First-principles data

vdW-DF2 gives SiSb4Se7 (P-3m1) a volume of 30.5 Å³/atom.

EAM (force field) predicts that Pt4CoFe (P21/m) has a shear modulus (Hill average) of 70.61 GPa, a Young's modulus (Hill average) of 194.3 GPa, a Poisson's ratio (Hill average) of 0.376, a longitudinal speed of sound in a polycrystal of 4.403 km/s, a transverse speed of sound in a polycrystal of 1.965 km/s and an elastic Debye temperature of 276.9 K.

DFT-r2SCAN predicts that Hg3MgSe3Te (P3m1) (+3% biaxial strain in the (11-20) plane) has a computed band gap of 0.00 eV.

DFT-r2SCAN gives Co2Nb2GeSi (Pmc21) (at 16 GPa) a density of states within about 0.4 eV of the Fermi level of 0.452 states/eV per atom.

DFT-PBEsol predicts that PbCaGe2O6 (Fm-3m) has a volume of 10.9 Å³/atom.

HSE06+D3 predicts that GaAgP2SeS5 (P1) has a lattice constant a of 6.055 Å, a lattice constant b of 6.109 Å, a lattice constant c of 6.913 Å, a density of 3.723 g/cm³ and a mean distance to the nearest neighbour of 2.151 Å.

DFT-PBEsol predicts that IrV3N (Pm-3m) has a bulk modulus of 288 GPa.

PBEsol+D3(BJ) predicts that B6Sb (R-3m) has a volume of 10.0 Å³/atom.